Calculated properties

PBEsol ΔSCF on r2SCAN geometries run on TiN(001)/a-ZrO₂/TiN(001) (+5.2 O/nm²), Ti atom (bonded to 6 N at 1.78 to 2.40 Å; bonded to the added N; in the electrode's outer plane) at N on O's site (2.0 Å into the amorphous ZrO2 from the electrode's outer plane) in a stack (remark: atoms' shifts narrowly missed their lab check; one small model of the interface) finished: Ti 2p binding energy shift with respect to the same atom without the defect = -0.43 eV, Ti 2p core-level shift in the initial-state approximation, with respect to the same atom in the absence of the defect = -0.84 eV, final-state term of ΔEB(Ti 2p) relative to the same atom in the defect-free model = 0.41 eV
PBEsol ΔSCF on r2SCAN geometries run on tetragonal SrTiO₃ in I4/mcm, La(Sr)-V(Ti) pair, charge -3, atom: Ti with 6 O at 1.78 to 2.05 Å, 3.9 Å from the defect (remark: such values missed their lab check, which had only other elements) finished: ΔBE(Ti 2p) vs. defect-free bulk = -0.38 eV